Calculated properties

r2SCAN meta-GGA run on oxygen impurity at the CSL Σ5 (310)[001] symmetric tilt boundary in fcc copper, Γ = 1/0.81 atoms/nm² (remark: not checked against measurements) finished: segregation energy of the interstitial solute to the free surface, referenced to an interstitial site in bulk Cu, most favourable site on either fracture surface (negative favours segregation) = -2.18 eV